DFT results

When gallium substituting for lead in CsAgPbF6 [P312, No. 149] (with 25% gallium) is calculated with r2SCAN+rVV10, the net spin magnetisation per cell is 1 μB and the maximum site-projected spin moment is 0.290 μB.